DFT results

BaBi2O4 in Cmcm was studied in GGA-PBEsol, where its atomic volume equals 17 Å^3/atom.
Within GGA-PBEsol, Ag3Cu4Rh in Pmm2 is found to have an atomic volume of 14 Å^3/atom.
Hg3Se4Sn3Te2 in C2/m was studied in PET-OMAD-S (machine-learned potential), where its atomic volume equals 26 Å^3/atom.
Hg3Mg3SSe5 in P3m1 was studied in GGA-PBEsol, where its atomic volume equals 27 Å^3/atom.
Within GGA-PBEsol, AuSi2 in Pbca is found to have an atomic volume of 17 Å^3/atom.
Within GGA-PBEsol, C11b HfPd2 is found to have an atomic volume of 16 Å^3/atom.
Within PET-MAD-S 1.6 (machine-learned potential), Ti2TaAl3 in Cmmm (-3.6% uniaxial strain along [100]) is found to have an atomic volume of 16 Å^3/atom.
Within GGA-PBEsol, AgIn in Pm-3m is found to have an atomic volume of 20 Å^3/atom.